First-principles data

delta′-NbN in P63/mmc, +3% uniaxial strain along [0001]
functional: rVV10
N(E) within ~0.2 eV of EF: 0.200 states/eV per atom
average band velocity magnitude at EF: 3.568 10⁵ m/s
energy relative to the unstrained structure: 15.95 meV per atom
uniaxial normal stress (compression negative): 15.66 GPa

tetragonal Cl2 Mn1 S4 Sc2 in I4/mmm, +2.25% shear, axes [110] and [001]
functional: PW91
N(E) within ~0.2 eV of EF: 0.570 states/eV per atom
largest local magnetic moment (spin contribution): 3.283 Bohr magnetons